crystal; space group; case; theory; vacuum work function [eV]; experiment
L12 ZrAl3; Pm-3m; (111) surface, 4.7 Å film; LDA; 4.44; ZrAl3 (phase not stated): work function = 3.31 eV (1400 K, approximate)
(110)-oriented Sc5Fe surface; C2/m, No. 12; 12.2 Å film; HSE06; 2.83; -
(001)-oriented NbCo surface; Pnma, No. 62; 5.0 Å film; PBEsol; 4.18; -
(010)-oriented CaSn4Se6 surface; Cmm2, No. 35; 8.8 Å film; PBEsol; 5.13; -